| crystal | symmetry | case | method | remark | result |
|---|---|---|---|---|---|
| CHfSZr | P-6m2 | germanium-on-carbon substitution (Ge(C)), on 1 of 8 sublattice sites | r²SCAN+SOC | - | substitution energy 2.73 eV |
| Ag6Al | I4/mmm | (001) surface, 13.5 Å film | DFT (r2SCAN) | - | mean distance to the nearest neighbour 2.811 Å; distance between the film's outermost nuclei 11.62 Å; shortest distance between two atoms 2.749 Å |
| Ag3As2FrRb2 | R-3m | neutral rubidium vacancy (V(Rb)), 32-atom supercell, referenced to the pure elements | r²SCAN+D3(BJ) | - | formation energy 2.35 eV |
| Ba3Hf2O9Y | P-3m1 | neutral barium vacancy (V(Ba)) (site 2 of 2), periodic cell with 30 atoms | MVS | - | density of states within about 0.4 eV of the Fermi level 0.827 states/eV per atom |
| BrInO4Sb2 | P4/mmm | neutral oxygen vacancy (V(O)), 32-atom supercell, referenced to the pure elements | DFT (r2SCAN) | - | formation energy 4.37 eV |
| Ag4BiSb | F-43m | tin-on-bismuth substitution (Sn(Bi)), on 1 of 4 sublattice sites | mBEEF | doubtful: it includes the strain energy of another functional's geometry | substitution energy -0.13 eV |
| MgS2Sc | R-3m | (11-20)-oriented surface, slab thickness = 5.4 Å | hybrid DFT (HSE06) | - | density of states within about 0.2 eV of the Fermi level 0.323 states/eV per atom |
| GaIn7P7Sb | Cm | neutral indium vacancy (V(In)) (site 5 of 7), 32-atom supercell, referenced to the pure elements | DFT-PBEsol | doubtful | formation energy 3.67 eV |